Computed values

Formula  System  Method  Remark  Result
Si0.5Ge0.5(100)-2×1 with 1 ML of Cl (one on every dimer atom)  surface Ge atom (bonded to Cl and 3 Si; 2.1 Å below the surface's top heavy atom)  r2SCAN+rVV10  one random arrangement of the alloy  length of the Ge–Cl bond 2.16 angstrom; length of the shortest germanium–silicon bond 2.40 angstrom; longest Ge–Si bond length 2.46 angstrom
Cl–Ge(111) (one Ge–Cl bond per top-layer atom)  surface Ge atom (bonded to Cl and 3 Ge; 2.2 Å below the surface's top heavy atom; one of 9 alike)  r2SCAN+rVV10  -  length of the Ge–Cl bond 2.16 angstrom; r(Ge-Ge) 2.44 angstrom